Computed values

| Crystal | Space group | Functional | Electron effective mass [m_e] |
|---|---|---|---|
| ordered Mg0.5Cd0.5Be2Te3 | P3m1, trigonal | MS0 | 0.43 |